First-principles data

[r²SCAN+D3(BJ)] perfluoronaphthalene (C10F8): F-site bond distance averaged over the first neighbor shell = 1.331 Å